{"formula": "RbCsGeF6", "sg": "F-43m", "xc": "DFT (PBE)", "Hill shear modulus [GPa]": 6.13, "aggregate Young's modulus Y (VRH) [GPa]": 16.19, "maximum zone-centre vibrational frequency of the computational cell [cm⁻¹]": 552.2, "mixing enthalpy with respect to Fm-3m Rb2GeF6 and Fm-3m Cs2GeF6 [meV atom⁻¹]": 4.817, "VRH Poisson's ratio": 0.321, "longitudinal sound speed in the polycrystalline material [km/s]": 2.502}
{"formula": "AuYS2", "sg": "P3m1", "xc": "PET-OMat-S (machine-learned potential)", "Hill shear modulus [GPa]": 11.25, "aggregate Young's modulus Y (VRH) [GPa]": 31.39, "stiffness matrix element C11 [GPa]": 72.01, "stiffness matrix element C12 [GPa]": 52.65, "stiffness matrix element C13 [GPa]": 35.75, "stiffness matrix element C33 [GPa]": 61.15}
{"formula": "In2GaAl3P6", "sg": "P31m", "xc": "MACE-MPA-0 (machine-learned potential)", "Hill shear modulus [GPa]": 38.56, "aggregate Young's modulus Y (VRH) [GPa]": 100.3, "maximum zone-centre vibrational frequency of the computational cell [cm⁻¹]": 400.6, "mixing enthalpy with respect to P3m1 GaAlP2 and P3m1 InAlP2 [meV atom⁻¹]": 0.908, "VRH Poisson's ratio": 0.301, "hardness (Vickers, empirical estimate) [GPa]": 5.822}
{"formula": "InAlTe2", "sg": "P-6m2", "xc": "PET-OMat-S+D3(BJ) (machine-learned potential)", "Hill shear modulus [GPa]": 14.81, "aggregate Young's modulus Y (VRH) [GPa]": 37.45, "stiffness matrix element C11 [GPa]": 60.08, "stiffness matrix element C12 [GPa]": 20.93, "stiffness matrix element C13 [GPa]": 12.35, "stiffness matrix element C33 [GPa]": 36.57}
{"formula": "Zn3CdMgO5", "sg": "R3m", "xc": "SevenNet-0 (machine-learned potential)", "Hill shear modulus [GPa]": 32.36, "aggregate Young's modulus Y (VRH) [GPa]": 88.83, "stiffness matrix element C11 [GPa]": 169.9, "stiffness matrix element C12 [GPa]": 87.51, "stiffness matrix element C13 [GPa]": 81.57, "stiffness matrix element C33 [GPa]": 208.3}
{"formula": "ZrSnGe2O8", "sg": "P-1", "xc": "rigid-ion Morse (force field)", "Hill shear modulus [GPa]": 131.1, "aggregate Young's modulus Y (VRH) [GPa]": 338.9, "maximum zone-centre vibrational frequency of the computational cell [cm⁻¹]": 871.2, "VRH Poisson's ratio": 0.293, "longitudinal sound speed in the polycrystalline material [km/s]": 8.212, "transverse wave speed cT in a polycrystalline solid [km/s]": 4.442}
{"formula": "ZnMgGe4O10", "sg": "Amm2", "xc": "SevenNet-l3i5 (machine-learned potential)", "Hill shear modulus [GPa]": 65.89, "aggregate Young's modulus Y (VRH) [GPa]": 174.1, "maximum zone-centre vibrational frequency of the computational cell [cm⁻¹]": 805.0, "mixing enthalpy with respect to Cmcm MgGe2O5 and Cmcm ZnGe2O5 [meV atom⁻¹]": 0.737, "VRH Poisson's ratio": 0.321, "longitudinal sound speed in the polycrystalline material [km/s]": 7.041}
{"formula": "SnSeS", "sg": "Imma", "xc": "PBE+D3(BJ)", "Hill shear modulus [GPa]": 24.85, "aggregate Young's modulus Y (VRH) [GPa]": 61.34, "mixing enthalpy with respect to Fd-3m SnS2 and Fd-3m SnSe2 [meV atom⁻¹]": 0.671, "VRH Poisson's ratio": 0.234, "longitudinal sound speed in the polycrystalline material [km/s]": 3.769, "transverse wave speed cT in a polycrystalline solid [km/s]": 2.221}
{"formula": "LaCsS2", "sg": "R-3m", "xc": "PET-OMat-S (machine-learned potential)", "Hill shear modulus [GPa]": 19.75, "aggregate Young's modulus Y (VRH) [GPa]": 50.07, "VRH Poisson's ratio": 0.267, "longitudinal sound speed in the polycrystalline material [km/s]": 3.842, "transverse wave speed cT in a polycrystalline solid [km/s]": 2.165, "Debye temperature from elastic constants [K]": 223.3}
{"formula": "GaAlBiScO6", "sg": "R3", "xc": "MACE-MPA-0 (machine-learned potential)", "Hill shear modulus [GPa]": 67.56, "aggregate Young's modulus Y (VRH) [GPa]": 174.5, "stiffness matrix element C11 [GPa]": 276.8, "stiffness matrix element C12 [GPa]": 134.0, "stiffness matrix element C13 [GPa]": 70.04, "stiffness matrix element C33 [GPa]": 194.8}
{"formula": "W3Hf3C5", "sg": "Cm", "xc": "PET-OMat-S (machine-learned potential)", "Hill shear modulus [GPa]": 159.9, "aggregate Young's modulus Y (VRH) [GPa]": 389.5, "VRH Poisson's ratio": 0.218}
{"formula": "KCsGeF6", "sg": "P3m1", "xc": "DFT (PBEsol)", "Hill shear modulus [GPa]": 8.85, "aggregate Young's modulus Y (VRH) [GPa]": 22.12, "maximum zone-centre vibrational frequency of the computational cell [cm⁻¹]": 575.2, "VRH Poisson's ratio": 0.249, "longitudinal sound speed in the polycrystalline material [km/s]": 2.636, "transverse wave speed cT in a polycrystalline solid [km/s]": 1.523}
{"formula": "ZrTi4N5", "sg": "C2/m", "xc": "PET-MAD-S 1.6 (machine-learned potential)", "Hill shear modulus [GPa]": 146.9, "aggregate Young's modulus Y (VRH) [GPa]": 365.9, "VRH Poisson's ratio": 0.246, "longitudinal sound speed in the polycrystalline material [km/s]": 8.670, "transverse wave speed cT in a polycrystalline solid [km/s]": 5.034, "Debye temperature from elastic constants [K]": 769.2}
{"formula": "AlGa3InP4As", "sg": "Cm", "xc": "GFN1-xTB (tight binding)", "Hill shear modulus [GPa]": 35.28, "aggregate Young's modulus Y (VRH) [GPa]": 90.48, "maximum zone-centre vibrational frequency of the computational cell [cm⁻¹]": 406.3, "VRH Poisson's ratio": 0.282, "hardness (Vickers, empirical estimate) [GPa]": 5.327, "longitudinal sound speed in the polycrystalline material [km/s]": 5.393}
{"formula": "Al2In3BP3Sb3", "sg": "P31m", "xc": "PET-OMat-S (machine-learned potential)", "Hill shear modulus [GPa]": 32.28, "aggregate Young's modulus Y (VRH) [GPa]": 81.74, "maximum zone-centre vibrational frequency of the computational cell [cm⁻¹]": 602.1, "mixing enthalpy with respect to P3m1 InAlPSb and P3m1 InBPSb [meV atom⁻¹]": -13.91, "VRH Poisson's ratio": 0.266, "hardness (Vickers, empirical estimate) [GPa]": 4.875}
{"formula": "Al2InSc2N5", "sg": "R-3m", "xc": "DFT (PBEsol)", "Hill shear modulus [GPa]": 133.3, "aggregate Young's modulus Y (VRH) [GPa]": 332.7, "stiffness matrix element C11 [GPa]": 422.6, "stiffness matrix element C12 [GPa]": 138.3}
{"formula": "Ga4SbAs2P", "sg": "P-42m", "xc": "GFN1-xTB (tight binding)", "Hill shear modulus [GPa]": 29.22, "aggregate Young's modulus Y (VRH) [GPa]": 75.30, "maximum zone-centre vibrational frequency of the computational cell [cm⁻¹]": 281.2, "VRH Poisson's ratio": 0.288, "hardness (Vickers, empirical estimate) [GPa]": 4.413, "longitudinal sound speed in the polycrystalline material [km/s]": 4.494}
{"formula": "ZrWS2", "sg": "Pmm2", "xc": "PET-OMat-S (machine-learned potential)", "Hill shear modulus [GPa]": 72.14, "aggregate Young's modulus Y (VRH) [GPa]": 188.2, "VRH Poisson's ratio": 0.305}
{"formula": "Ba2SrZrTi2O9", "sg": "P-3m1", "xc": "rigid-ion Morse (force field)", "Hill shear modulus [GPa]": 89.68, "aggregate Young's modulus Y (VRH) [GPa]": 228.3, "stiffness matrix element C11 [GPa]": 297.9, "stiffness matrix element C12 [GPa]": 108.4, "stiffness matrix element C13 [GPa]": 94.00, "stiffness matrix element C33 [GPa]": 318.1}
{"formula": "Pb3SnS4", "sg": "Pm-3m", "xc": "DFT-LDA", "Hill shear modulus [GPa]": 33.95, "aggregate Young's modulus Y (VRH) [GPa]": 86.86, "VRH Poisson's ratio": 0.279, "longitudinal sound speed in the polycrystalline material [km/s]": 3.888, "transverse wave speed cT in a polycrystalline solid [km/s]": 2.152, "Debye temperature from elastic constants [K]": 245.5}
{"formula": "Ti2EuBaO6", "sg": "P4/mmm", "xc": "MACE-MPA-0 (machine-learned potential)", "Hill shear modulus [GPa]": 99.47, "aggregate Young's modulus Y (VRH) [GPa]": 250.8, "stiffness matrix element C11 [GPa]": 316.0, "stiffness matrix element C12 [GPa]": 92.45, "stiffness matrix element C13 [GPa]": 112.7, "stiffness matrix element C33 [GPa]": 304.5}
{"formula": "CdZnSn2O6", "sg": "R3", "xc": "DFT (PBE)", "Hill shear modulus [GPa]": 37.53, "aggregate Young's modulus Y (VRH) [GPa]": 102.6, "stiffness matrix element C11 [GPa]": 247.9, "stiffness matrix element C12 [GPa]": 123.0, "stiffness matrix element C13 [GPa]": 74.43, "stiffness matrix element C33 [GPa]": 162.6}
{"formula": "Sc2GaInO6", "sg": "R3", "xc": "MACE-MPA-0 (machine-learned potential)", "Hill shear modulus [GPa]": 70.91, "aggregate Young's modulus Y (VRH) [GPa]": 185.6, "stiffness matrix element C11 [GPa]": 281.4, "stiffness matrix element C12 [GPa]": 132.0, "stiffness matrix element C13 [GPa]": 101.1, "stiffness matrix element C33 [GPa]": 237.8}
{"formula": "InAlPSb", "sg": "P3m1", "xc": "PET-OMat-S (machine-learned potential)", "Hill shear modulus [GPa]": 21.01, "aggregate Young's modulus Y (VRH) [GPa]": 55.05, "stiffness matrix element C11 [GPa]": 70.96, "stiffness matrix element C12 [GPa]": 31.32, "stiffness matrix element C13 [GPa]": 33.95, "stiffness matrix element C33 [GPa]": 101.5}
{"formula": "HfPtSi2", "sg": "Pmn21", "xc": "PET-OMAD-S (machine-learned potential)", "Hill shear modulus [GPa]": 61.94, "aggregate Young's modulus Y (VRH) [GPa]": 166.2}
{"formula": "AgMg", "sg": "R-3m", "xc": "PET-MAD-S 1.6 (machine-learned potential)", "Hill shear modulus [GPa]": 17.99, "aggregate Young's modulus Y (VRH) [GPa]": 48.53, "stiffness matrix element C11 [GPa]": 84.45, "stiffness matrix element C12 [GPa]": 39.59, "stiffness matrix element C13 [GPa]": 30.47, "stiffness matrix element C33 [GPa]": 112.3}
{"formula": "Sc2YF9", "sg": "P-3m1", "xc": "PET-MAD-S 1.6+D3(BJ) (machine-learned potential)", "Hill shear modulus [GPa]": 36.81, "aggregate Young's modulus Y (VRH) [GPa]": 97.13, "maximum zone-centre vibrational frequency of the computational cell [cm⁻¹]": 643.3, "mixing enthalpy with respect to Pm-3m ScF3 and Pm-3m YF3 [meV atom⁻¹]": 0.966, "VRH Poisson's ratio": 0.319, "longitudinal sound speed in the polycrystalline material [km/s]": 7.103}
{"formula": "CdPtY", "sg": "I4mm", "xc": "PET-OMat-S (machine-learned potential)", "Hill shear modulus [GPa]": 29.75, "aggregate Young's modulus Y (VRH) [GPa]": 79.86, "stiffness matrix element C11 [GPa]": 116.5, "stiffness matrix element C12 [GPa]": 78.99, "stiffness matrix element C13 [GPa]": 62.37, "stiffness matrix element C33 [GPa]": 119.2}
{"formula": "GaInS2", "sg": "P3m1", "xc": "MACE-MPA-0+D3(BJ) (machine-learned potential)", "Hill shear modulus [GPa]": 19.43, "aggregate Young's modulus Y (VRH) [GPa]": 47.81, "stiffness matrix element C11 [GPa]": 80.36, "stiffness matrix element C12 [GPa]": 26.78, "stiffness matrix element C13 [GPa]": 0.87, "stiffness matrix element C33 [GPa]": 58.66}
{"formula": "AlGaSe3", "sg": "Cm", "xc": "PET-MAD-S 1.6+D3(BJ) (machine-learned potential)", "Hill shear modulus [GPa]": 26.97, "aggregate Young's modulus Y (VRH) [GPa]": 70.24, "VRH Poisson's ratio": 0.302, "longitudinal sound speed in the polycrystalline material [km/s]": 4.363, "transverse wave speed cT in a polycrystalline solid [km/s]": 2.322, "Debye temperature from elastic constants [K]": 275.1}
{"formula": "Zn2HgCd2S5", "sg": "R3m", "xc": "MACE-MPA-0 (machine-learned potential)", "Hill shear modulus [GPa]": 18.75, "aggregate Young's modulus Y (VRH) [GPa]": 50.50, "stiffness matrix element C11 [GPa]": 83.18, "stiffness matrix element C12 [GPa]": 38.37, "stiffness matrix element C13 [GPa]": 37.30, "stiffness matrix element C33 [GPa]": 103.7}
{"formula": "Al2Ga2GeO8", "sg": "C2/m", "xc": "MACE-MPA-0+D3(BJ) (machine-learned potential)", "Hill shear modulus [GPa]": 87.10, "aggregate Young's modulus Y (VRH) [GPa]": 220.0, "VRH Poisson's ratio": 0.263, "longitudinal sound speed in the polycrystalline material [km/s]": 7.477, "transverse wave speed cT in a polycrystalline solid [km/s]": 4.242, "Debye temperature from elastic constants [K]": 643.3}